## Ge(111) surface covered with adsorbed hydrogen, reaction GaCl3(g) + H* → GaCl2* + HCl(g) (exchange with a surface group; the two bonds swap partners) at a surface Ge atom, 1.25 nm² cell
r2SCAN+rVV10 results
transition-state interatomic distance of the Ga–Ge bond made in the reaction: 2.60 Å
transition-state interatomic distance of the Cl–H bond made in the reaction: 1.65 Å
TS bond length of the Ge–H bond that is cleaved: 1.90 Å
TS bond length of the Ga–Cl bond that is cleaved: 2.39 Å
lower bound on the imaginary vibrational wavenumber of the transition state: 778 cm-1